First-principles data

formula	space group	system	functional	remark	electron work function [eV]
Ca₂CuFeO₃S (100) surface	P4/nmm	5.6 Å thick film	DFT-PBEsol	-	3.59
La₃BiS₂ (lanthanum bismuth sulfide)	P3̄m1	(112̄0) face, 6.4 Å thick film	DFT-r2SCAN	-	2.83
intermetallic Mg₄La₃ (001) surface	I4/mmm	16.5 Å thick film	DFT-r2SCAN	-	2.95
Cu5Al4	I4/mmm	(110) surface, 5.6 Å film	r2SCAN+rVV10	doubtful: the k-mesh, or the interpolation on it, may be too coarse	4.43
NbWMo3	I4mm	(100) surface, 11.1 Å film	DFT-r2SCAN	-	3.91
Pd₄Te (palladium telluride)	Fdd2	(010) face, 9.9 Å thick film	DFT-r2SCAN	-	4.54
intermetallic IrCo₂Pt (100) surface	P4/nmm	3.7 Å thick film	DFT-r2SCAN	-	5.03
BaSrBiF₂ (barium strontium bismuth fluoride)	I4mm	(100) face, 6.2 Å thick film	DFT-PBEsol	-	2.76